DFT results

DFT-r2SCAN run on Ti substituting for Al at the Σ9 (221)[1-10] symmetric tilt grain boundary in CsCl-type NiAl, 1.35 solute atoms per nm² (remark: a lower structure may exist) finished: closest Ti-Ni approach = 2.45 Å, closest Ti-Al approach = 2.69 Å, q_Bader(Ti solute) = 1.36 e, additional expansion perpendicular to the boundary plane vs. the clean boundary = 0.00 Å